DFT results

Compound, Symmetry, System, Functional, Remark, Result
Zr₃N, "R3̄c, #167", -, HSE06 hybrid DFT, -, D(E) averaged from about 0.2 eV below to about 0.2 eV above EF 0.613 states/eV per atom
Ti₂ZnN MAX phase, -, -, HSE06 hybrid DFT, -, softest optical mode frequency at q = 0 (negative if unstable) 86.45 cm^-1
CaNb₂Pt₂, "I4/mmm, #139", -, DFT (PBEsol), -, C33 219.2 GPa; C44 14.73 GPa; Poisson's ratio (Voigt–Reuss–Hill average) 0.453; longitudinal acoustic velocity (polycrystalline average) 3.806 km/s; transverse acoustic velocity vT in polycrystalline form 1.114 km/s; ΘD (elastic) 138.8 K
Ba2Zn4AlGaGe2, Amm2, -, r2SCAN meta-GGA, without LO-TO splitting, top zone-centre optical mode 275 cm^-1
InGa₂Al₂Sb₅, "Cm, #8", -, PET-OMat-S (machine-learned potential), -, softest optical mode frequency at q = 0 (negative if unstable) 39.00 cm^-1
NbW₄Mo, "C2/m, #12", under 2 GPa, HSE06 hybrid DFT, -, softest optical mode frequency at q = 0 (negative if unstable) 157.7 cm^-1
ZrMnAu₄, "C2/m, #12", -, DFT (PBEsol), -, D(E) averaged from about 0.2 eV below to about 0.2 eV above EF 0.428 states/eV per atom; spin polarisation of the electronic states near the Fermi level 29.62 %; polycrystalline shear modulus in the Voigt-Reuss-Hill approximation 46.18 GPa; Hill-averaged Young's modulus 125.9 GPa; largest single-site spin moment (m_max) 4.020 μ_B; Poisson's ratio (Voigt–Reuss–Hill average) 0.364
Co₃Ge, "Pm3̄m, #221", -, DFT (PBEsol), -, volume 10.7 Å³ per atom
B2NAs, R3m, on the lattice of B2NP, r2SCAN meta-GGA, -, softest optical mode frequency at q = 0 (negative if unstable) 122.2 cm^-1
Mg₂Cd₂HgTe₅, "R3m, #160", -3.6% (0001) biaxial strain, PET-OMat-S (machine-learned potential), -, softest optical mode frequency at q = 0 (negative if unstable) 17.75 cm^-1
InAl₃AsSb₃, "Cm, #8", under 1 GPa, WC, -, theoretical bandgap energy 0.46 eV
Ni₂Co₃Pd, "P6̄m2, #187", -, r2SCAN meta-GGA, -, D(E) averaged from about 0.2 eV below to about 0.2 eV above EF 0.945 states/eV per atom; spin polarisation of the electronic states near the Fermi level -70.57 %; largest single-site spin moment (m_max) 2.037 μ_B